Simulation summary

[r2SCAN+U+rVV10] C2H9CoNO7P2 (P-1): C44 = 14.4 GPa, C55 = 19.2 GPa, C66 = 29.3 GPa, C14 = -6.3 GPa, C15 = -6.8 GPa, C16 = -5.9 GPa
[r²SCAN] BaPdAu (P-6m2, hexagonal): C11 = 101 GPa, C12 = 72.3 GPa, C13 = 33.0 GPa, C33 = 63.3 GPa, C44 = 19.8 GPa
[r2SCAN+rVV10] C8H5FO4 (P21/m): C46 = -1.8 GPa
[r2SCAN+U] CaW2O6 (P1, triclinic): C45 = 5.1 GPa, C46 = 1.5 GPa, C56 = 0.2 GPa
[r2SCAN+rVV10] MgMnSe2 (R3m, rhombohedral): C11 = 78.5 GPa, C12 = 42.3 GPa, C13 = 37.6 GPa, C33 = 82.6 GPa, C44 = 13.5 GPa, C14 = -6.4 GPa
[r²SCAN] Y2AgP2O (C2/m): C46 = -25.6 GPa
[r²SCAN] Nd4Ga2O9 (P2_1/c, monoclinic): C46 = 3.0 GPa
[r2SCAN+U] BiNi2SbO6 (R3): C15 = 11.3 GPa
[r²SCAN] Ag5S (Cmmm, orthorhombic): C44 = 24.0 GPa, C55 = 36.4 GPa, C66 = 21.7 GPa
[r²SCAN] Cu4ZnFeGe2S8 (Amm2): C11 = 145 GPa, C12 = 39.5 GPa, C13 = 66.8 GPa, C22 = 145 GPa, C23 = 67.1 GPa, C33 = 111 GPa
[r²SCAN] NbW2MoB4 (Amm2, orthorhombic): C44 = 236 GPa, C55 = 213 GPa, C66 = 266 GPa
[r²SCAN] CaRhSi (P4/nmm, tetragonal): C11 = 178 GPa, C12 = 66.4 GPa, C13 = 46.6 GPa, C33 = 80.2 GPa, C44 = 46.5 GPa, C66 = 99.7 GPa
[r²SCAN] LaZr9O20 (P1, triclinic): C24 = 31.1 GPa, C25 = -1.1 GPa, C26 = -23.6 GPa, C34 = -19.0 GPa, C35 = 43.4 GPa, C36 = -11.6 GPa
[r²SCAN] Mg6PdIn (P4/mmm, tetragonal): C11 = 72.1 GPa, C12 = 41.4 GPa, C13 = 48.5 GPa, C33 = 62.7 GPa, C44 = 39.6 GPa, C66 = 40.0 GPa
[r²SCAN] HoD3-type samarium(III) hydride: C11 = 181 GPa, C12 = 51.9 GPa, C13 = 17.1 GPa, C33 = 164 GPa, C44 = 34.5 GPa, C14 = -1.2 GPa
[r2SCAN+rVV10] C16H11BrO2 (P-1, triclinic): C24 = 1.0 GPa, C25 = -0.6 GPa, C26 = -5.7 GPa, C34 = 0.7 GPa, C35 = 3.1 GPa, C36 = 0.4 GPa
[r²SCAN] Hf5TiN6 (C2/m, monoclinic): C46 = 49.2 GPa
[r²SCAN] anticotunnite disodium sulfide: C44 = 5.0 GPa, C55 = 19.6 GPa, C66 = 18.0 GPa
[r²SCAN] Y2PdSn4 (Amm2): C44 = 28.9 GPa, C55 = 34.6 GPa, C66 = 44.3 GPa
[r²SCAN] RhCu2Al4 (Cmmm, orthorhombic): C44 = 95.6 GPa, C55 = 88.4 GPa, C66 = 114 GPa
[r2SCAN+rVV10] C2H9GaN2 (Cc, monoclinic): C11 = 16.4 GPa, C12 = 3.4 GPa, C13 = 2.6 GPa, C22 = 25.2 GPa, C23 = 6.8 GPa, C33 = 17.4 GPa
[r²SCAN] Pt4SiB (C2/m, monoclinic): C46 = 15.0 GPa
[r²SCAN] FeCoNi3 (Cmcm, orthorhombic): C44 = 170 GPa, C55 = 141 GPa, C66 = 134 GPa
[r²SCAN] Co5Ga6 (Immm, orthorhombic): C11 = 281 GPa, C12 = 114 GPa, C13 = 60.4 GPa, C22 = 245 GPa, C23 = 114 GPa, C33 = 273 GPa
[r²SCAN] Fe3PdP2 (Pmc2_1, orthorhombic): C44 = 88.9 GPa, C55 = 96.6 GPa, C66 = 91.3 GPa
[r2SCAN+rVV10] C2H10MgN8O4 (P21/c): C44 = 9.7 GPa, C55 = 6.7 GPa, C66 = 31.7 GPa, C15 = 8.6 GPa, C25 = 14.2 GPa, C35 = 4.3 GPa
[r2SCAN+rVV10] C16H16CuN2O5 (P-1, triclinic): C44 = 15.8 GPa, C55 = 7.2 GPa, C66 = 3.3 GPa, C14 = 1.1 GPa, C15 = -0.6 GPa, C16 = -0.1 GPa
[r²SCAN] Y3IrO7 (P2_1/m, monoclinic): C46 = -12.6 GPa
[r²SCAN] La2IrAl3 (R-3m, rhombohedral): C11 = 155 GPa, C12 = 59.2 GPa, C13 = 67.4 GPa, C33 = 152 GPa, C44 = 59.5 GPa, C14 = -3.3 GPa
[r2SCAN+U] Nd2NiO4 (I4/mmm): C11 = 327 GPa, C12 = 56.6 GPa, C13 = 109 GPa, C33 = 328 GPa, C44 = 70.6 GPa, C66 = 56.9 GPa
[r2SCAN+rVV10] SrMgSe2 (R-3m): C11 = 93.2 GPa, C12 = 36.7 GPa, C13 = 35.2 GPa, C33 = 101 GPa, C44 = 36.7 GPa, C14 = 1.1 GPa
[r²SCAN] Sc3GaO (Pm-3m, cubic): C11 = 218 GPa, C12 = 60.4 GPa, C44 = 71.0 GPa